Calculated properties

Calculations on Bi substituting for W (next to 6 Se) in W3MoSe3Te5 [P3m1] (1 in 9) with DFT-LDA (remark: doubtful: it includes the strain energy of another functional's geometry) yield a substitution energy E_sub of 3.1 eV.
With r2SCAN meta-GGA, we obtain for a Mg dopant on a Mn site in theta-manganese mononitride [No. 139] (on 1 of 16 sublattice sites) a substitution energy E_sub of -1.0 eV.
With OFR2, we obtain for a Nb dopant on a Sb site (site 3 of 3) in hexagonal Sb₂Te (on 1 of 24 sublattice sites) (remark: doubtful: it includes the strain energy of another functional's geometry) a substitution energy E_sub of 2.0 eV.
With DFT (PBEsol), we obtain for an In dopant on a Ga site in 2H-gallium(III) arsenide (on 1 of 18 sublattice sites) a substitution energy E_sub of 0.4 eV.